Calculated properties

We ran PET-OMat-S (machine-learned potential) on rhombohedral Sn2Os3Nb2 [#160] and found that its E_f is -0.1 eV per atom. When monoclinic copper(I) telluride [#14] is calculated with r²SCAN+D3(BJ), the min. NN distance for Cu is 2.558 Å.